DFT results

| Crystal | Symmetry | Case | Theory | Remark | Result |
|---|---|---|---|---|---|
| hexagonal LaPrRh6B4 | #191 | - | PBEsol | - | magnetization M 0.16 μB/atom |
| orthorhombic AuAg | #51 | - | HSEsol | - | theoretical bandgap energy 0.00 eV |
| cubic La6In2NO | #225 | - | LDA | - | density of states N(E) averaged over approximately EF ± 0.4 eV 0.611 states/eV per atom |
| monoclinic BaCaIr2O8 | #5 | - | optPBE-vdW | - | volume per atom 15.9 Å³ per atom |
| orthorhombic HfSnS4 | #26 | freestanding sheet, 2-layer stack | r²SCAN+D3(BJ) | - | electron affinity χ 6.21 eV |
| cubic PdAl2 | #225 | Pb at the Al position, doped with 3.12% lead | r2SCAN | doubtful | density of states N(E) averaged over approximately EF ± 0.4 eV 0.316 states/eV per atom |
| trigonal YbCdGe | #157 | In at the Cd position, 1 in every 9 substituted | MACE-MPA-0 (machine-learned potential) | - | energy of substitution 0.06 eV |
| trigonal CdZn7S7Se | #156 | neutral vacant S site (site 4 of 7), 48-atom cell, chemical potentials of the pure elements | r²SCAN+D3(BJ) | - | E_f 4.40 eV |
| Ca2Ir3AuGe4 | P-4m2 | neutral Au-on-Ge antisite (site 2 of 3), 30-atom cell | HSE06 | doubtful: the average over energy may be far from the value at the Fermi level itself, and can even change the other way | density of states N(E) averaged over approximately EF ± 0.4 eV 0.471 states/eV per atom |
| Pb3Sn2S4Se | I4mm | - | PBEsol | - | theoretical bandgap energy 0.00 eV |
| monoclinic Sr2InSbO6 | #12 | F at the O position (3-fold site), 1 in every 18 substituted | r2SCAN | - | energy of substitution 0.14 eV |
| anticotunnite Mg2Si | - | As at the Si position, 1 in every 16 substituted | HSE06 | - | density of states N(E) averaged over approximately EF ± 0.4 eV 0.123 states/eV per atom |